According to r2SCAN+rVV10, HfVAt6 (space group P-31m) has a conduction-band effective mass parallel to the ab plane of 3.6 m_e and an electron effective mass along c of 0.82 m_e.
At the r2SCAN+U level, huntite-type samarium ferroborate shows a conduction-band effective mass parallel to the ab plane of 32 m_e and an electron effective mass along c of 34 m_e.
According to r2SCAN, rhombohedral PtMgSr$_{3}$O$_{6}$ (space group No. 167) has a conduction-band effective mass parallel to the ab plane of 8.9 m_e and an electron effective mass along c of 6.7 m_e.
According to r2SCAN, EuSnF7 (space group P21) has an electron effective mass along b of 28 m_e.
According to r2SCAN+rVV10, Tl3Pr2PmS6 (space group C2/m) has an electron effective mass along b of 0.61 m_e, an electron effective mass along a of 0.61 m_e and a m$_{e}$* (⊥ ab) of 5.7 m_e.
According to r2SCAN, RbNaPuO3 (space group P21/m) has an electron effective mass along b of 16 m_e.
At the r2SCAN+U level, triclinic Ba$_{2}$FeHP$_{4}$O$_{14}$ (space group No. 1) shows an electron effective mass along a of 33 m_e.
According to r2SCAN, scheelite-type MoRaO$_{4}$ has a conduction-band effective mass parallel to the ab plane of 1.7 m_e and an electron effective mass along c of 9.3 m_e.